## Zr2NiSi4Te2(001) [No. 139]
DFT-r2SCAN results
remark: on (001), next to Te and Zr
barrier to splitting gaseous H2 in r2SCAN: 2.06 eV
transition-state energy for splitting H2 in r2SCAN: 2.06 eV

## Mn3Al4Cr2O12(001) [No. 141]
DFT-r2SCAN results
remark: on (001), next to Al and O
barrier to splitting gaseous H2 in r2SCAN: 0.76 eV
transition-state energy for splitting H2 in r2SCAN: 0.76 eV

## Ni8H7(100) [No. 225]
DFT-r2SCAN results
remark: on the Ni4H3 side of (100), with the saddle 0.38 eV below the gas
barrier to splitting gaseous H2 in r2SCAN: 0 eV

## majindeite (Mg2Mo3O8), (10-10) slab
DFT-r2SCAN results
remark: on (10−10), next to Mo and O
barrier to splitting gaseous H2 in r2SCAN: 0.29 eV
barrier to splitting adsorbed H2 in r2SCAN: 0.52 eV
transition-state energy for splitting H2 in r2SCAN: 0.29 eV
energy of H2's fragments side by side in r2SCAN: -1.11 eV

## NaYSiO4 [Pnma], (010) surface
DFT-r2SCAN results
remark: on (010), with the saddle 0.14 eV below the gas
barrier to splitting gaseous H2 in r2SCAN: 0 eV

## Ni2Mn2Th5N9(001) [No. 71]
DFT-r2SCAN results
remark: on (001), next to N and Th
barrier to splitting gaseous H2 in r2SCAN: 0.14 eV
barrier to splitting adsorbed H2 in r2SCAN: 0.21 eV
transition-state energy for splitting H2 in r2SCAN: 0.14 eV
energy of H2's fragments side by side in r2SCAN: -0.33 eV

## Ni5Zn3GaAs(0001) [No. 160]
DFT-r2SCAN results
remark: on the second side of (0001), with the saddle 0.20 eV below the gas
barrier to splitting gaseous H2 in r2SCAN: 0 eV

## half-Heusler ScPtSb(110)
the study of a molecule's splitting in DFT (r2SCAN, on a path from the gas that only a learned potential relaxed) results
remark: on (110)
barrier to splitting gaseous H2 in r2SCAN: 0 eV

## La6SiTe5 [P-3m1], (01-14) surface
DFT-r2SCAN results
remark: on (01−14), next to La
barrier to splitting gaseous H2 in r2SCAN: 0.13 eV
barrier to splitting adsorbed H2 in r2SCAN: 0.27 eV
transition-state energy for splitting H2 in r2SCAN: 0.13 eV

## AlZr3Si2Te3(001) [No. 59]
DFT-r2SCAN results
remark: on (001), nearest to Te and Zr
barrier to splitting gaseous H2 in r2SCAN: 2.03 eV
transition-state energy for splitting H2 in r2SCAN: 2.03 eV
energy of H2's fragments side by side in r2SCAN: 1.59 eV

## Pt3Cu6Ge(151) [No. 65]
the study of a molecule's splitting in DFT (r2SCAN, on a path from the gas that only a learned potential relaxed) results
remark: on (151)
barrier to splitting gaseous H2 in r2SCAN: 0 eV

## Y2MgNSe2F [P21/m], (11-2) surface
DFT-r2SCAN results
remark: on (11−2), next to N and Y
barrier to splitting gaseous H2 in r2SCAN: 0.28 eV
barrier to splitting adsorbed H2 in r2SCAN: 0.44 eV
transition-state energy for splitting H2 in r2SCAN: 0.28 eV
energy of H2's fragments side by side in r2SCAN: -0.15 eV

## Zn2SiS4(101) [No. 121]
DFT-r2SCAN results
remark: on (101), next to S and Zn
barrier to splitting gaseous H2 in r2SCAN: 0.7 eV
barrier to splitting adsorbed H2 in r2SCAN: 0.79 eV
transition-state energy for splitting H2 in r2SCAN: 0.70 eV
energy of H2's fragments side by side in r2SCAN: 0.55 eV

## BiCuS(201) [No. 62]
DFT-r2SCAN results
remark: on (201), next to Bi and S
barrier to splitting gaseous H2 in r2SCAN: 0.99 eV
transition-state energy for splitting H2 in r2SCAN: 0.99 eV
energy of H2's fragments side by side in r2SCAN: 0.69 eV

## Ni10Ir5OsTe32(001) [No. 12]
DFT-r2SCAN results
remark: on (001), next to Ni and Te
barrier to splitting gaseous H2 in r2SCAN: 1.23 eV
transition-state energy for splitting H2 in r2SCAN: 1.23 eV
energy of H2's fragments side by side in r2SCAN: 0.90 eV

## Zr6In2C3Bi4(001) [No. 12]
DFT-r2SCAN results
remark: on (001), next to Bi and In
barrier to splitting gaseous H2 in r2SCAN: 1.21 eV
transition-state energy for splitting H2 in r2SCAN: 1.21 eV
energy of H2's fragments side by side in r2SCAN: 1.03 eV

## Ba5In4Se3(001) [No. 139]
DFT-r2SCAN results
remark: on the Ba side of (001), next to Ba and In
barrier to splitting gaseous H2 in r2SCAN: 0.68 eV
transition-state energy for splitting H2 in r2SCAN: 0.68 eV
energy of H2's fragments side by side in r2SCAN: 0.40 eV

## Th5Be4Ga2Ge2Si3(0001) [No. 187]
DFT-r2SCAN results
remark: on (0001), next to Ga and Ge
barrier to splitting gaseous H2 in r2SCAN: 1.45 eV
transition-state energy for splitting H2 in r2SCAN: 1.45 eV

## ScTaC2(100) [No. 141]
DFT-r2SCAN results
remark: on (100), next to C and Sc
barrier to splitting gaseous H2 in r2SCAN: 0.43 eV
barrier to splitting adsorbed H2 in r2SCAN: 0.55 eV
transition-state energy for splitting H2 in r2SCAN: 0.43 eV
energy of H2's fragments side by side in r2SCAN: 0.37 eV

## ScHf5N3 [C2/m], (10-1) surface
the study of a molecule's splitting in DFT (r2SCAN, on a path from the gas that only a learned potential relaxed) results
remark: on (10−1)
barrier to splitting gaseous H2 in r2SCAN: 0 eV

## CuAu-ordered CuInS2 [P-4m2], (112) surface
DFT-r2SCAN results
remark: on (112), next to In and S
barrier to splitting gaseous H2 in r2SCAN: 0.56 eV
barrier to splitting adsorbed H2 in r2SCAN: 0.62 eV
transition-state energy for splitting H2 in r2SCAN: 0.56 eV
energy of H2's fragments side by side in r2SCAN: -0.19 eV

## HfCdB(0001) [No. 164]
DFT-r2SCAN results
remark: on (0001), next to Hf
barrier to splitting gaseous H2 in r2SCAN: 0.68 eV
transition-state energy for splitting H2 in r2SCAN: 0.68 eV

## KSiON(010) [No. 64]
DFT-r2SCAN results
remark: on (010), next to K and N
barrier to splitting gaseous H2 in r2SCAN: 0.17 eV
barrier to splitting adsorbed H2 in r2SCAN: 0.26 eV
transition-state energy for splitting H2 in r2SCAN: 0.17 eV
energy of H2's fragments side by side in r2SCAN: 0.06 eV

## Ba2Ca2Cu3O8 [I4/mmm], (001) surface
DFT-r2SCAN results
remark: on (001), nearest to Ba and O
barrier to splitting gaseous H2 in r2SCAN: 0.21 eV
barrier to splitting adsorbed H2 in r2SCAN: 0.29 eV
transition-state energy for splitting H2 in r2SCAN: 0.21 eV